Simulation summary

## LaRuIrGe2 (space group I-4m2)
r²SCAN results
interband ε2 (3 eV): 11
interband ε2 (5 eV): 10

## LaYCuAg (space group #216)
r²SCAN results
mean Bader basin volume (La): 23.6 Å³
mean Bader basin volume (Y): 18.2 Å³
mean Bader basin volume (Cu): 26.1 Å³
mean Bader basin volume (Ag): 29.6 Å³

## CaNi2Sn (space group #194)
r²SCAN results
wavelength (dip in reflectance): 580 nm
reflectance (dip in reflectance): 42 %

## CaBi2RuO8 (space group P2/m)
r²SCAN results
magnetic moment: 0.00 μB per atom

## Hf3N (space group #182)
r²SCAN results
interband ε2 (0.5 eV): 30
interband ε2 (0.75 eV): 52
interband ε2 (1 eV): 38
interband ε2 (1.25 eV): 30
interband ε2 (1.5 eV): 25
interband ε2 (2 eV): 16

## C6H2BrF3 (space group #7)
r2SCAN + SOC results
valence spin splitting: 0.00 meV
conduction spin splitting: 2 meV

## Nb2Se (space group P4/nmm)
r2SCAN+rVV10 results
reflectance (450 nm): 44 %
reflectance (550 nm): 49 %
reflectance (633 nm): 52 %
reflectance (650 nm): 53 %

## V3WMo (space group C2/m)
r²SCAN results
electrons per atom (filled shells, V 3d): 3.9
band centre from the Fermi level (filled shells, V 3d): -1.49 eV
electrons per atom (filled shells, W 5d): 5.1
band centre from the Fermi level (filled shells, W 5d): -2.18 eV
electrons per atom (filled shells, Mo 4d): 5.4
band centre from the Fermi level (filled shells, Mo 4d): -2.19 eV

## Cs3PtO2 (space group #58)
r2SCAN+rVV10 results
formation energy: -1.10 eV per atom

## Ti5NbZn4 (space group #123)
r²SCAN results
states at the Fermi level: 0.52 per eV per atom

## AgCrTeF2 (space group #123)
r²SCAN results
states at Fermi level with spin-orbit coupling: 0.16 per eV per atom

## K3MgPu2O9 (space group #164)
r2SCAN shifted to the HSE06 gap results
refractive index at long wavelengths: 2.20
electronic permittivity: 4.86
refractive index at 589 nm: 2.37
birefringence at long wavelengths: 0.051
birefringence at 589 nm: 0.073
onset of direct absorption at 1 per μm: 2.48 eV

## La3CoWO6S3 (space group #176)
r²SCAN results
electron effective mass: 3.00 electron masses

## LiEuO2 (space group #62)
r²SCAN results
electron mass (along b): 4.5 m_e
electron mass (along a): 7.1 m_e
electron mass (along c): 8.8 m_e

## TiZn2 (space group Fd-3m)
r²SCAN results
interband ε2 (0.5 eV): 51
interband ε2 (0.75 eV): 35
interband ε2 (1 eV): 39
interband ε2 (1.25 eV): 27
interband ε2 (1.5 eV): 26
interband ε2 (2 eV): 19

## TmCr4Al8 (space group #139)
r²SCAN results
mean Bader basin volume (Tm): 16.4 Å³
mean Bader basin volume (Cr): 16.8 Å³
mean Bader basin volume (Al): 15.6 Å³